Simulation summary

TaNb2VS10 (Pm) / HSE06+D3 / mean distance from Nb to its 5 nearest neighbours: 2.375 Å / mean distance from Ta to its 5 nearest neighbours: 2.375 Å
Nb3VS10 (Pm) / HSE06+D3 / mean distance from Nb to its 5 nearest neighbours: 2.375 Å
Ta2NbVS10 (Pm) / HSE06+D3 / mean distance from Nb to its 5 nearest neighbours: 2.379 Å / mean distance from Ta to its 5 nearest neighbours: 2.372 Å